{"compound": "Be4ZnSe5", "space_group": "R3m", "method": "DFT (PBEsol)", "C13 [GPa]": 37.16, "C33 [GPa]": 161.0, "C44 [GPa]": 40.29, "VRH Poisson's ratio": 0.249, "longitudinal sound speed in the polycrystalline material [km s⁻¹]": 5.457, "speed of sound (shear waves, polycrystal) [km s⁻¹]": 3.157}
{"compound": "Ba3FeBi2O9", "space_group": "P-3m1", "method": "DFT (PBEsol)", "remark": "without LO-TO splitting", "highest Γ-point phonon frequency [1/cm]": 529}
{"compound": "Cu2SiSe3", "space_group": "Cmc21", "method": "PET-OMAD-S (machine-learned potential)", "Voigt–Reuss–Hill shear modulus [GPa]": 29.26, "VRH Young's modulus [GPa]": 77.18, "VRH Poisson's ratio": 0.319, "longitudinal sound speed in the polycrystalline material [km s⁻¹]": 4.535, "speed of sound (shear waves, polycrystal) [km s⁻¹]": 2.338, "Debye temperature from elastic constants [K]": 285.8}
{"compound": "Si3Te4", "space_group": "R-3m", "method": "r²SCAN+rVV10", "lowest zone-center optical phonon frequency (negative if imaginary) [1/cm]": 37.63}
{"compound": "BSi2As", "space_group": "I-42d", "system": "(001)-plane biaxial strain: +1.5%", "method": "PBEsol+D3", "mean atomic volume [Å^3/atom]": 16.6}
{"compound": "YAlCl6", "space_group": "C2", "method": "MACE-MPA-0+D3(BJ) (machine-learned potential)", "Voigt–Reuss–Hill shear modulus [GPa]": 7.82, "VRH Young's modulus [GPa]": 19.78, "VRH Poisson's ratio": 0.265}
{"compound": "Lu6CoO12", "space_group": "R-3", "method": "r2SCAN meta-GGA", "formation energy [eV atom⁻¹]": -3.16}
{"compound": "K3TlIn2I6", "space_group": "Cm", "method": "DFT (PBEsol)", "electron effective mass m* [mₑ]": 0.34}
{"compound": "V6NiPt", "space_group": "Pm-3", "system": "lattice fixed to that of Ta6NiPt", "method": "r2SCAN meta-GGA", "N(E) within ~0.2 eV of EF [states/eV per atom]": 1.623}
{"compound": "Zr2AgCu", "space_group": "P4mm", "system": "lattice fixed to that of Ti2AgCu", "method": "LAK", "N(E) within ~0.2 eV of EF [states/eV per atom]": 0.472, "average Fermi velocity [10⁵ m/s]": 5.672}
{"compound": "CsKBe2Br6", "space_group": "Cm", "system": "(100)-plane biaxial strain: +1.5%", "method": "PBEsol+D3(BJ)", "mean atomic volume [Å^3/atom]": 28.6}
{"compound": "TiMoN", "space_group": "P4/nmm", "method": "DFT (PBEsol)", "N(E) within ~0.2 eV of EF [states/eV per atom]": 0.617, "Voigt–Reuss–Hill shear modulus [GPa]": 127.5, "VRH Young's modulus [GPa]": 329.4, "C11 [GPa]": 439.5, "C12 [GPa]": 119.8, "C13 [GPa]": 199.6}
{"compound": "Mo4RhPt3", "space_group": "Amm2", "method": "r2SCAN meta-GGA", "theoretical density [g/cm³]": 14.88, "mean nearest-neighbour distance [Å]": 2.719, "a-axis lattice constant [Å]": 2.728, "unit-cell edge length b [Å]": 8.916, "c-axis length [Å]": 9.835, "average Rh-site bond length (12 nearest neighbors) [Å]": 2.747}
{"compound": "SnNbAsO6", "space_group": "P312", "method": "DFT (PBEsol)", "formation energy [eV atom⁻¹]": -1.81}
{"compound": "BaPbCdO2Br2", "space_group": "Cm", "method": "HSE06 hybrid DFT", "remark": "without LO-TO splitting", "highest Γ-point phonon frequency [1/cm]": 504}
{"compound": "LiFeF4", "space_group": "I-4", "method": "HISS", "net magnetic moment μ [Bohr magnetons per atom]": 0.83}
{"compound": "Pd2Cu", "space_group": "I4/mmm", "system": "lattice fixed to that of Au2Cu", "method": "r2SCAN meta-GGA", "ρ0λ within the basal plane [10⁻¹⁶ Ω m²]": 7.744, "c-axis resistivity–mean free path product [10⁻¹⁶ Ω m²]": 10.11}
{"compound": "RbHgAuS2", "space_group": "Cmme", "method": "WC", "calculated lowest direct band-gap energy E_dir [eV]": 1.809}
{"compound": "Rb2AgRhF6", "space_group": "Fm-3m", "method": "DFT-LDA", "remark": "doubtful", "direction-averaged optical dielectric constant": 3.589, "directionally averaged long-wavelength refractive index": 1.895}
{"compound": "ordered AlAs0.2Sb0.8", "space_group": "R3m", "system": "under +1.5% shear between [0001] and [11-20]", "method": "r2SCAN meta-GGA", "energy difference ΔE with respect to the unstrained lattice [meV per atom]": 0.598, "shearing stress (τ) [GPa]": 0.454}
{"compound": "Sc2SSe2", "space_group": "Immm", "method": "SCAN", "mean atomic volume [Å^3/atom]": 23.2}
{"compound": "Hf3SeS5", "space_group": "R3", "method": "PET-OMat-S+D3(BJ) (machine-learned potential)", "lowest zone-center optical phonon frequency (negative if imaginary) [1/cm]": 52.95}
{"compound": "BeCdSe2", "space_group": "Pmc21", "method": "r²SCAN0", "calculated lowest direct band-gap energy E_dir [eV]": 3.484}
{"compound": "YLuCo2C2", "space_group": "Fmmm", "method": "MACE-MPA-0 (machine-learned potential)", "formation energy [eV atom⁻¹]": -0.37}
{"compound": "Sn6Se5Te", "space_group": "C2/m", "system": "lattice fixed to that of Pb6Se5Te", "method": "HISS+SOC", "remark": "doubtful: the gap is so narrow that the bands may be crossed or inverted", "calculated band gap [eV]": 0.13}
{"compound": "ZnAl2B6", "space_group": "P6/mmm", "method": "DFT (PBEsol)", "bulk elastic modulus [GPa]": 191}
{"compound": "HfSi2GeO8", "space_group": "Cmm2", "system": "under an applied pressure of 3 GPa", "method": "DFT (PBEsol)", "lowest zone-center optical phonon frequency (negative if imaginary) [1/cm]": 32.77, "direction-averaged optical dielectric constant": 4.209, "directionally averaged long-wavelength refractive index": 2.051}
{"compound": "ThIn2F6", "space_group": "P-62m", "method": "r2SCAN meta-GGA", "formation energy [eV atom⁻¹]": -3.23}
{"compound": "PdP2", "space_group": "C2/c", "method": "r2SCAN meta-GGA", "bulk elastic modulus [GPa]": 122}
{"compound": "SrYCuS3", "space_group": "Cmcm", "method": "vdW-DF-cx", "electron effective mass m* [mₑ]": 0.65}
{"compound": "Hf2Ru", "space_group": "P-3m1", "method": "PET-MAD-S 1.6 (machine-learned potential)", "formation energy [eV atom⁻¹]": -0.40}
{"compound": "CsScCdF6", "space_group": "P312", "method": "DFT (PBEsol)", "mean atomic volume [Å^3/atom]": 20.2}